r2SCAN+U run on Ce2I3Cl3 (P-6) finished: electric field gradient Vzz at I = 11.9 ×10²¹ V/m², electric field gradient asymmetry η at the iodine nucleus = 0.70, absolute value of the nuclear quadrupole coupling constant of iodine = 198 MHz, highest ν_NQR(I) = 55.0 MHz, electric field gradient Vzz at Cl = -6.31 ×10²¹ V/m², electric field gradient asymmetry η at the chlorine nucleus = 0.12
r2SCAN meta-GGA run on Y3PdSn3 intermetallic (C2/m, no. 12) finished: intraband plasma frequency = 2.50 eV, Fermi velocity vF (rms) = 3.70 ×10⁵ m/s, ρλ = 30.4 ×10⁻¹⁶ Ω m², lowest Drude plasma frequency = 2.22 eV, maximum plasma frequency = 2.93 eV, resistivity × MFP along the best axis = 22.9 ×10⁻¹⁶ Ω m²